DFT results

C14H15N3O (P21)
functional: r²SCAN+rVV10
shear modulus: 5.3 GPa
Young's modulus: 14.1 GPa
Poisson ratio: 0.32
density: 1.38 g/cm³
hydrostatic bulk modulus: 12.7 GPa
universal anisotropy index: 2.1